180° domain wall on the (10-10) plane in wurtzite BN, zigzag IDB*, -2% biaxial strain in the c-plane by r²SCAN+rVV10 -> mean B bond length inside a domain 1.544 angstrom, avg. B bond length, DW region 1.539 angstrom, average B bond length at the saddle point of domain-wall motion 1.524 angstrom